HSE06 on r²SCAN geometries predicts that an In atom (neighbours O at 2.05, 2.07, 2.25, 2.41 and 2.53 Å; nearest metal In at 3.34 Å; 1.97 Å from the defect) at an O vacancy (charge +1; the missing O was bonded to 2 In and 1 Ga; nearest metals In at 1.9 Å, In at 2.0 Å, Ga at 2.6 Å, Ga at 2.7 Å and In at 3.5 Å) in amorphous InGaZnO4 (remark: a learned potential made the glass) has a s-like net spin within the atom's PAW radius of 0.061 electrons, a np↑ − np↓ within the atomic PAW sphere of 0.051 electrons and a nd↑ − nd↓ in the atom's PAW sphere of 0.010 electrons.